Calculated properties

| Crystal | Case | Method | Remark | Result |
|---|---|---|---|---|
| gas-phase reaction Si(NMe2)3(NEtMe) → Si(NMe2)2(NEtMe) + NMe2 | - | a collision-limit estimate on r²SCAN-D4//PBE0-D3(BJ) | not checked against measurements | log10 of an upper bound on the high-pressure rate constant in s⁻¹ at 200 °C -20.2; log10 of an upper bound on the high-pressure rate constant in s⁻¹ at 300 °C -13.0; log10 of an upper bound on the high-pressure rate constant in s⁻¹ at 400 °C -8.1 |
| Si36N22C28H54 model of a-SiCN:H at 39 at% H | reaction Si-N + H2S → Si-SH + H-N of one molecule with one Si-N bond, at one 1.77 Å bond chosen for its low-energy transition state, attacked Si coordinated by 2 N and 2 C, leaving N by 1 H and 2 Si at 116° and 118° to that bond | transition-state theory on r²SCAN+rVV10 | not checked against measurements; the glass is a bond-switching model; the highest of 2 saddles; the attacked bond doesn't fully break; a higher saddle may lie on the way; no tunnelling or back reaction | log₁₀ A (pre-exponential factor A in s⁻¹, with zero-point correction, 25 °C) 10.7; log10(k/s⁻¹) at 400 °C, with the molecule already next to the bond 7.1; base-10 logarithm of the per-bond reaction rate in s⁻¹ under equilibrium with the gas phase (p = 1 bar, T = 400 °C) 3.2; log₁₀ A (pre-exponential factor A in s⁻¹, with zero-point correction, 400 °C) 11.3; log10(k/s⁻¹) at 900 °C, with the molecule already next to the bond 9.0; base-10 logarithm of the per-bond reaction rate in s⁻¹ under equilibrium with the gas phase (p = 1 bar, T = 900 °C) 4.2 |